Simulation summary

Crystal; Space group; Case; Method; Remark; Result; experiment
Ta5Au(1 0 0) slab; Cmmm; 3.4 Å film; DFT (PBEsol); -; E_vac − EF 3.95 eV; -
Cd4Zn2S5Te; Cm; neutral Vac_{Cd} center (site 2 of 4), 24-atom cell; DFT (PBEsol); doubtful: it relaxed to a cell whose proportions differ from the given one's by over 8%; "net spin magnetisation per cell 0.666 μ_B; maximum local spin moment 0.100 μ_B"; -
TaNbC2; I41/amd; (001) surface, 6.7 Å film; r2SCAN+SOC; -; E_vac − EF 3.49 eV; -
Rb2MgHF3; -; (100)-cut slab, about 10 Å thick ({100} on the underlying tetragonal axes), with Tl for the outermost Rb; WC; -; valence band maximum below the vacuum level 4.97 eV; -
Sc5CoNi4; P4/mmm; -; MACE-MPA-0 (machine-learned potential); -; "single-crystal elastic constant C44 41.09 GPa; Hill-averaged Poisson ratio 0.314; polycrystalline P-wave velocity 5.669 km/s; polycrystalline transverse sound velocity 2.954 km/s; Debye temperature (elastic) 391.8 K"; -
CuSO4; -; neutral O vacancy (2-fold site) in a sheet, 24-atom cell; DFT (LDA); -; "net spin magnetisation per cell 0.000 μ_B; maximum local spin moment 0.000 μ_B"; -
CsBr; P63/mmc; -; DFT (r2SCAN); -; enthalpy of formation -2.10 eV per atom; CsBr (Pm-3m): formation enthalpy -395 kJ/mol (298 K)
Cs2LiCoC6N6; Fm-3m; neutral Vac_{C} center, 32-atom cell; PBEsol+DMFT; -; "largest lasting magnetic moment of any d shell in the paramagnetic regime 0.138 μ_B; maximum instantaneous local moment of a d shell 1.305 μ_B"; -